Calculated properties

When pseudolyonsite (Cu3V2O8) is calculated with r2SCAN+U, the modulus of rigidity is 46 GPa and the E-modulus is 116 GPa.

When cubic KGa2F6 (potassium gallium fluoride) [Fm-3m] is calculated with DFT (r2SCAN), the modulus of rigidity is 42 GPa and the E-modulus is 110 GPa.